Formula & Symmetry & System & Method & Remark & Result & observed \\
\hline
Mg$_{3}$Y$_{3}$IrZn$_{2}$ & P-62m & - & PBEsol & without LO-TO splitting & highest-frequency Γ mode without LO–TO splitting 303 cm-1 & - \\
Co$_{2}$Ni$_{6}$SiGe$_{3}$ & Pm & neutral Si antisite on the Co site (SiCo) (next to 3 Ge, 8 Ni and 2 Si), 24-atom host supercell & HSE06 & - & near-Fermi-level density of states (DOS, window half-width ≈ 0.4 eV) 0.304 states/eV per atom & - \\
ScHf$_{3}$N$_{2}$ & P-3m1 & neutral N vacancy (VN) (next to 4 Hf and 2 Sc), supercell size: 36 atoms, reference: pure elements & PBEsol & - & ΔE$_{f}$ 4.10 eV & - \\
La$_{10}$In$_{3}$Sb$_{3}$ & P-62m & - & r²SCAN+rVV10 & - & near-Fermi-level density of states (DOS, window half-width ≈ 0.4 eV) 1.026 states/eV per atom & - \\
Ti$_{2}$CAs & P6$_{3}$/mmc & - & OFR2 & - & ΔH$_{f}$ -1.03 eV/atom & - \\
Pt$_{2}$In$_{3}$ & P-3m1 & Au-on-Pt substitution (AuPt), substitution level 1/18 & PBEsol & - & substitutional energy 0.80 eV & - \\
CuAg3Zn2Si2Te8 & C2 & - & PBEsol & - & average distance d$_{avg}$ from Cu to the 4 nearest atoms 2.550 Å; average distance d$_{avg}$ from Ag to the 4 nearest atoms 2.705 Å & - \\
RhSbS3 & P21/m & sheet, 2 layers & r²SCAN+D3(BJ)+SOC & - & conduction band minimum below the vacuum level 4.81 eV & - \\
MnCo$_{3}$B$_{2}$ & Fmm2 & neutral Mn antisite on the Co site (MnCo) (next to 4 B, 7 Co and 4 Mn), 36-atom host supercell & HISS & - & near-Fermi-level density of states (DOS, window half-width ≈ 0.4 eV) 0.159 states/eV per atom; spin polarization near the Fermi level -1.88 %; net spin magnetic moment per cell 46.31 μ_B; highest spin moment of any atom 3.482 μ_B & - \\
Mg$_{3}$Rh$_{2}$Zn$_{4}$(100) surface & C2/m & 4.2 Å thick film & HSE06 & - & near-Fermi-level density of states (DOS, window half-width ≈ 0.2 eV) 0.436 states/eV per atom & - \\
Na$_{5}$InS$_{4}$(100) surface & P2$_{1}$/m & 13.4 Å thick film & HSE06 & - & surface formation energy 0.40 J/m^2 & - \\
Cs$_{2}$SeF$_{4}$Cl$_{2}$(101) surface & I4/m & 17.4 Å thick film & PBEsol & - & conduction band minimum below the vacuum level 2.94 eV & - \\
AcHO$_{2}$(100) surface & P2$_{1}$/m & 17.3 Å thick film & PBEsol & - & conduction band minimum below the vacuum level 1.51 eV & - \\
CsMgI$_{3}$(10-10) surface & P6$_{3}$/mmc & 21.1 Å thick film & sX-LDA & - & computed bandgap 3.72 eV & bulk CsMgI3 (CsNiCl3 type, P63/mmc): band gap = 4.8 eV (approximate value) \\
PbSnTe2 & R-3m & (11-20) surface, 6.7 Å film & SCAN & doubtful: it includes the strain energy of another functional's geometry & surface formation energy 0.47 J/m^2 & - \\
ZrIBr$_{2}$ & Amm2 & Cl-on-I substitution (ClI), substitution level 1/8 & optB88-vdW & doubtful: it includes the strain energy of another functional's geometry & substitutional energy -0.84 eV & - \\
Ta2VSi2 & P4/mbm & - & r2SCAN & - & near-Fermi-level density of states (DOS, window half-width ≈ 0.4 eV) 0.573 states/eV per atom & - \\
ScTe$_{3}$ & - & neutral Te vacancy (VTe) (6-fold site) in a sheet, 32-atom host supercell & r2SCAN & - & near-Fermi-level density of states (DOS, window half-width ≈ 0.4 eV) 0.245 states/eV per atom & - \\
Heusler TiPd2Al & Fm-3m & (110) surface, 10.9 Å film & SOGGA & - & near-Fermi-level density of states (DOS, window half-width ≈ 0.2 eV) 0.780 states/eV per atom & - \\
Y$_{4}$Bi$_{3}$ & I-43d & - & HSE03 & - & near-Fermi-level density of states (DOS, window half-width ≈ 0.4 eV) 0.891 states/eV per atom & - \\
MgPt$_{5}$P & P4/mmm & Cl-on-P substitution (ClP), substitution level 1/4 & r2SCAN & - & substitutional energy 4.63 eV & - \\
Fe$_{3}$Ir$_{8}$ & - & film with its surfaces parallel to the (100) planes, approximately 8 Å thick, {510} in cubic notation, with platinum replacing the outermost iridium & HSE06 & - & near-Fermi-level density of states (DOS, window half-width ≈ 0.2 eV) 0.545 states/eV per atom; spin polarization near the Fermi level -4.58 %; highest spin moment of any atom 3.648 μ_B & - \\
Cu$_{3}$Au$_{5}$In & Imm2 & - & r2SCAN & - & average distance d$_{avg}$ from Au to the 12 nearest atoms 2.854 Å & - \\
Pd$_{2}$InGa & P4/mmm & - & PBEsol & - & near-Fermi-level density of states (DOS, window half-width ≈ 0.4 eV) 0.342 states/eV per atom & - \\
Zr$_{2}$Cu$_{2}$SiGeAs$_{2}$ & P-4m2 & - & r2SCAN & - & theoretical density 7.080 g/cc; mean nearest-neighbour (NN) spacing 2.598 Å; average distance d$_{avg}$ from Ge to the 8 nearest atoms 2.722 Å; average distance d$_{avg}$ from Si to the 8 nearest atoms 2.722 Å & - \\
LiCdInTe2Se & P1 & - & r²SCAN+D4 & - & E$_{mix}$ (ref. LiCdInSe$_{3}$ and LiCdInTe$_{3}$, both Cm) -6.824 meV atom⁻¹ & - \\
Ba$_{2}$Rh(101) surface & P4$_{2}$/mnm & 7.7 Å thick film & r2SCAN & - & surface formation energy 0.42 J/m^2 & - \\
W$_{2}$Rh$_{3}$Zn & P4/mmm & neutral W antisite on the Zn site (WZn), 24-atom host supercell & HSE06 & - & near-Fermi-level density of states (DOS, window half-width ≈ 0.4 eV) 0.334 states/eV per atom & - \\
Fr$_{2}$Ni$_{3}$S$_{4}$ & Fmmm & neutral Fr vacancy (VFr), 36-atom host supercell & HSE06 & doubtful: the run may have ended in a false, metastable or unconverged electronic or spin state & computed widest DOS gap near the Fermi level E$_{F}$ 2.240 eV; computed highest occupied to lowest unoccupied eigenvalue gap 0.000 eV & - \\
La$_{3}$Se$_{2}$S & P-3m1 & neutral Se antisite on the S site (SeS), supercell size: 24 atoms, reference: pure elements & PBEsol & - & ΔE$_{f}$ 0.46 eV & - \\
CaY$_{2}$AlO & P4/mmm & - & HISS & - & computed bandgap 0.00 eV & - \\
Na$_{2}$Sb$_{2}$Se$_{3}$S & Pm & - & r2SCAN & - & median photon energy of the optical transitions 3.545 eV; E$_{mix}$ (ref. NaSbSe$_{2}$ and NaSbS$_{2}$, both R-3m) 4.151 meV atom⁻¹ & - \\